Computed values

We ran GGA-PBEsol on Ni5SiAs (space group P4/mmm) (uniaxially strained by +0.5% along [001]) and found that its min. optical phonon freq. at Γ (imag. as negative) is 148.3 1/cm.